Simulation summary

At the DFT (PBE) level, Pt2Ni2GeSi3 in Pm (+3.6% uniaxial strain along [001], other dimensions held) shows an average distance from each atom to its closest neighbor of 2.391 Å, a shortest Ni nearest-neighbour distance of 2.332 Å and a maximum distance from Ni to its first-shell neighbors of 3.022 Å.
According to DFT (r2SCAN), NbTiSi4 in C2/m (+1.5% biaxial strain in (001), no Poisson relaxation) has an average distance from each atom to its closest neighbor of 2.509 Å, a shortest Si nearest-neighbour distance of 2.363 Å and a maximum distance from Si to its first-shell neighbors of 2.890 Å.
At the DFT (PBEsol) level, Ni2WSn in Fm-3m (using the Ni2MnSn cell parameters) shows an average distance from each atom to its closest neighbor of 2.582 Å and an average of the 8 shortest interatomic distances from the W site of 2.582 Å.
According to r²SCAN+rVV10, TiSnS4 in P2/m (using the HfSnS4 cell parameters) has an average distance from each atom to its closest neighbor of 2.495 Å and an average of the 6 shortest interatomic distances from the Ti site of 2.480 Å.
According to PBE+D3(BJ), diantimony trisulfide in C2/m (uniaxial [100] strain of -4.5%, laterally clamped) has an average distance from each atom to its closest neighbor of 2.510 Å, a shortest S nearest-neighbour distance of 2.485 Å and a maximum distance from S to its first-shell neighbors of 2.656 Å.
At the DFT (PBE) level, α-copper indium selenide (uniaxial [110] strain of +2.25%, laterally clamped) shows an average distance from each atom to its closest neighbor of 2.515 Å, a shortest Se nearest-neighbour distance of 2.463 Å and a maximum distance from Se to its first-shell neighbors of 2.681 Å.
At the DFT (PBEsol) level, indium mononitride (-2.25% biaxial strain in (11-20), no Poisson relaxation) shows an average distance from each atom to its closest neighbor of 2.125 Å, a shortest In nearest-neighbour distance of 2.125 Å and a maximum distance from In to its first-shell neighbors of 2.133 Å.
At the DFT (PBE) level, HfSi2O6 in C2 (on the lattice of GeSi2O6) shows an average distance from each atom to its closest neighbor of 1.659 Å and an average of the 4 shortest interatomic distances from the Hf site of 1.937 Å.
According to DFT (PBE), kesterite Cu2ZnSnSe4 in I-4 (+2% biaxial strain in the (001) plane, other dimensions held) has an average distance from each atom to its closest neighbor of 2.502 Å, a shortest Zn nearest-neighbour distance of 2.531 Å and a maximum distance from Zn to its first-shell neighbors of 2.531 Å.
According to DFT (PBEsol), WGeSi in I4mm (+2.25% biaxial strain in (100), no Poisson relaxation) has an average distance from each atom to its closest neighbor of 2.663 Å, a shortest W nearest-neighbour distance of 2.659 Å and a maximum distance from W to its first-shell neighbors of 2.814 Å.
At the PBE+D3(BJ) level, ordered MoSe1.5Te0.5 in P3m1 (+1% biaxial strain in (0001), no Poisson relaxation) shows an average distance from each atom to its closest neighbor of 2.570 Å, a shortest Se nearest-neighbour distance of 2.535 Å and a maximum distance from Se to its first-shell neighbors of 2.548 Å.
According to DFT (PBEsol), a sheet of NbSSe (+3% biaxial strain in its plane) has an average distance from each atom to its closest neighbor of 2.522 Å, a distance between the outermost atomic planes of 3.153 Å, a shortest Nb nearest-neighbour distance of 2.472 Å and a maximum distance from Nb to its first-shell neighbors of 2.621 Å.
At the DFT (PBE) level, beta-ZnPd in P4/mmm (using the FePd cell parameters) shows an average distance from each atom to its closest neighbor of 2.689 Å and an average of the 12 shortest interatomic distances from the Zn site of 2.698 Å.
According to DFT (PBEsol), Fe2Co3Pt in Cmmm (uniaxial [001] strain of -3%, laterally clamped) has an average distance from each atom to its closest neighbor of 2.386 Å, a shortest Pt nearest-neighbour distance of 2.462 Å and a maximum distance from Pt to its first-shell neighbors of 2.853 Å.
According to DFT (PBEsol), PdNi in R-3m (+2% biaxial strain in (0001), no Poisson relaxation) has an average distance from each atom to its closest neighbor of 2.608 Å, a shortest Pd nearest-neighbour distance of 2.608 Å and a maximum distance from Pd to its first-shell neighbors of 2.709 Å.
According to DFT (PBE), chromium(III) nitride in P-6m2 (+2.4% biaxial strain in (11-20), no Poisson relaxation) has an average distance from each atom to its closest neighbor of 2.047 Å, a shortest Cr nearest-neighbour distance of 2.047 Å and a maximum distance from Cr to its first-shell neighbors of 2.069 Å.
According to DFT (PBEsol), a sheet of ZrTiS6 (+4.5% biaxial strain in its plane) has an average distance from each atom to its closest neighbor of 2.303 Å, a distance between the outermost atomic planes of 5.584 Å, a shortest Zr nearest-neighbour distance of 2.580 Å and a maximum distance from Zr to its first-shell neighbors of 2.756 Å.
According to DFT (PBEsol), yttrium monosulphide in Fm-3m (using the LaS cell parameters) has an average distance from each atom to its closest neighbor of 2.904 Å and an average of the 6 shortest interatomic distances from the Y site of 2.904 Å.
At the DFT (PBEsol) level, TiCrN2 in P2/m (+4.5% shear strain between [001] and [010]) shows an average distance from each atom to its closest neighbor of 2.008 Å, a shortest Ti nearest-neighbour distance of 2.015 Å and a maximum distance from Ti to its first-shell neighbors of 2.147 Å.
At the DFT (PBEsol) level, CdZnAl4O8 in Cm (+3.38% shear strain between [010] and [100]) shows an average distance from each atom to its closest neighbor of 1.912 Å, a shortest Zn nearest-neighbour distance of 1.945 Å and a maximum distance from Zn to its first-shell neighbors of 1.995 Å.
According to DFT (r2SCAN), RuPt in P-6m2 (+3% biaxial strain in the (11-20) plane, other dimensions held) has an average distance from each atom to its closest neighbor of 2.754 Å, a shortest Pt nearest-neighbour distance of 2.754 Å and a maximum distance from Pt to its first-shell neighbors of 2.817 Å.
At the DFT (PBEsol) level, scandium monoarsenide in Fm-3m (using the YAs cell parameters) shows an average distance from each atom to its closest neighbor of 2.875 Å and an average of the 6 shortest interatomic distances from the Sc site of 2.875 Å.
At the DFT (PBE) level, Pb2TiSnO6 in Amm2 (sheared by +4.5% between the [001] and [010] axes) shows an average distance from each atom to its closest neighbor of 2.048 Å, a shortest Ti nearest-neighbour distance of 1.776 Å and a maximum distance from Ti to its first-shell neighbors of 2.036 Å.
According to rev-vdW-DF2, NbWTe4 in P-6m2 (uniaxial [1-100] strain of +1%, laterally clamped) has an average distance from each atom to its closest neighbor of 2.772 Å, a shortest Nb nearest-neighbour distance of 2.795 Å and a maximum distance from Nb to its first-shell neighbors of 2.800 Å.